Computed values

1. lithium trisulfide (space group Cmc21): DFT-PBE hole mass (harmonic mean over directions) 1.379 m_e
2. magnesium hafnium titanium selenide Mg4HfTiSe8 (space group P2221): DFT-PBEsol hole mass (harmonic mean over directions) 0.492 m_e
3. YSi2NbO8 (space group I-4m2): DFT-PBEsol hole mass (harmonic mean over directions) 2.404 m_e
4. cesium lead tin iodide Cs2PbSnI6 (space group P4/m): DFT (LDA) hole mass (harmonic mean over directions) 0.098 m_e, shear modulus (Hill average) 7.05 GPa, Young's modulus (Hill average) 19.02 GPa, elastic constant C11 26.15 GPa, elastic constant C12 19.83 GPa
5. scandium gallium oxide Sc3GaO6 (space group R3), -3% equibiaxial strain in (11-20): revTPSS (remark: doubtful) hole mass (harmonic mean over directions) 1.233 m_e
6. cadmium zinc chloride Cd2ZnCl6 (space group C2/m), +1.6% equibiaxial strain in (010): DFT (LDA) (remark: doubtful) hole mass (harmonic mean over directions) 1.838 m_e
7. Al2PAs (space group Cm), +1.6% biaxial strain in the (001) plane, other dimensions held: DFT-PBE hole mass (harmonic mean over directions) 0.286 m_e, energy relative to the unstrained cell 6.283 meV/atom, mean in-plane stress, positive in tension 2.780 GPa
8. HZO (space group I41/a), +0.8% uniaxial strain parallel to [001]: optB88-vdW (remark: doubtful) hole mass (harmonic mean over directions) 1.292 m_e
9. GeSiO4 (space group C2), +0.75% equibiaxial strain in (001): DFT-PBEsol (remark: doubtful) hole mass (harmonic mean over directions) 4.504 m_e
10. yttrium scandium indium nitride Y2Sc2InN5 (space group R3m): DFT (LDA) hole mass (harmonic mean over directions) 0.417 m_e
11. Mg2TiGeO6 (space group R3), -1.6% uniaxial strain parallel to [0001]: DFT (LDA) (remark: doubtful) hole mass (harmonic mean over directions) 1.348 m_e
12. W4S3Se5 (space group P3m1), -1% biaxial strain in the (0001) plane: PBE+D3(BJ) hole mass (harmonic mean over directions) 1.045 m_e, energy relative to the unstrained cell 3.231 meV/atom, mean in-plane stress, positive in tension -2.686 GPa
13. calcium zirconium titanium oxide Ca2ZrTiO6 (space group P4mm): MS2 (remark: doubtful) hole mass (harmonic mean over directions) 1.512 m_e
14. HfAuAl intermetallic (space group F-43m): WC (remark: doubtful) hole mass (harmonic mean over directions) 0.258 m_e
15. Ba2ZrSi2O8 (space group P4bm): TPSS (remark: doubtful) hole mass (harmonic mean over directions) 3.193 m_e
16. HfSnSiGeO8 (space group Imm2): DFT-PBEsol hole mass (harmonic mean over directions) 1.504 m_e